compound, symmetry, case, theory, result, measured
VRe2O9, Cmc21, -, r2SCAN+rVV10, heat of formation -1.93 eV/atom, -
CeNi3Zn2, "P6/mmm, hexagonal", -, r2SCAN, density 8.31 g/cm³; signed distance to the hull of all other phases (positive above) 30 meV per atom; energy of cohesion 3.80 eV/atom; N(EF) 0.56 per eV per atom, -
Sr5Sn2P6, "Pbam, orthorhombic", -, r2SCAN, r2SCAN electronic dielectric constant 8.52, -
cubic perovskite SrNbO3, Pm-3m, -, r2SCAN, net magnetization 0.00 μB per atom, -
HfTi2N, C2/m, -, r2SCAN, heat of formation -1.04 eV/atom, -
YTiSbO6, Pna21, -, "the study of doping limits (r2SCAN, against HSE06's band edges)", p-type pinning energy relative to the VBM 2.22 eV; n-type pinning energy below the CBM 0.80 eV; minimum of the electron and hole doping limits 0.80 eV, -
AgHgSbSe2, "P21/m, monoclinic", -, HSE06, calculated band gap Eg 0.42 eV, -
Lu2Te3, Fddd, -, r2SCAN+rVV10, density 7.49 g/cm³; signed distance to the hull of all other phases (positive above) -132 meV per atom; energy of cohesion 4.89 eV/atom, density 7.8 g/cm³
ZrSnTe4, "Cmc21, orthorhombic", -, "the study of doping limits (r2SCAN+rVV10, against HSE06's band edges)", n-type pinning energy below the CBM -0.07 eV; p-type pinning energy relative to the VBM -0.73 eV, -
Hf2Ni2Pd, "P4/mbm, tetragonal", "(110) surface plane, no spin", r2SCAN, surface energy σ 2.11 J m⁻², -
1T-HfSe2, -, -, r2SCAN+rVV10, "calculated monolayer Eg,dir − Eg 0.85 eV; isolated-layer ionization energy IE (work function if metallic) 5.89 eV; ΔE_vac across an isolated layer 0.00 eV; calculated bandgap difference ΔEg (isolated layer minus bulk crystal) 0.16 eV; 2D magnetization M2D of a freestanding layer 0 μB per nm²", -
ScB12, Fm-3m, (100) surface, r2SCAN, surface energy σ 2.55 J m⁻², -
Ti3SiC, "Cmcm, orthorhombic", (130) surface plane, RPBE, RPBE adsorption energy of H -1.12 eV, -
CaZrN2, "R-3m, rhombohedral", -, r2SCAN+rVV10, net magnetization 0.00 μB per atom, -
Cu2ZnIn2S5, "Cm, monoclinic", -, an optimally tuned hybrid with spin-orbit coupling, calculated band gap Eg 1.36 eV, -
Mg2Zr, "C2/m, monoclinic", (001) surface plane, the study of adsorption in BEEF-vdW (on RPBE's structures), BEEF-vdW error estimate for E_ads(O) 0.48 eV, -